First-principles data

compound & symmetry & case & theory & remark & result \\
\hline
CoFe & Cmmm & (010) surface, 8.0 Å film & DFT (PBEsol) & - & average nearest-neighbor distance 2.376 Å; separation of the film's two opposite outermost atomic planes 6.079 Å; shortest interatomic distance d$_{min}$ 2.339 Å \\
ordered Mg$_{0.5}$Zn$_{0.5}$O & Pmc2$_1$ & point defect $\mathrm{v_{O}}^{0}$ (site 1 of 2), 32-atom supercell, referenced to the pure elements & PBE+D3 & doubtful: it includes the strain energy of another functional's geometry & formation energy 5.2 eV \\